DFT results

When a film of cubic NiAl(111) on rhombohedral InSe(0001) is calculated with r2SCAN+rVV10 (remark: this method failed a lab check: work of separation), the separation work is 1.25 J/m². When HfO2 covered by largely disordered Ta3La, with 7 O/nm² at the interface is calculated with r2SCAN with HSE06 band edges (remark: a learned potential made the glass; doubtful), the p-type Schottky barrier height is 4.406 eV. When ScNi2Ga on 4H-SiC(0001) is calculated with r2SCAN with HSE06 band edges (remark: this method failed its lab check), the n-type Schottky barrier height is 1.12 eV and the p-type Schottky barrier height is 2.01 eV. When amorphous La0.8Be0.2O1.4 on GaN is calculated with dielectric-dependent PBE0 (remark: a learned potential made the glass), the calculated E_g,ins is 5.236 eV.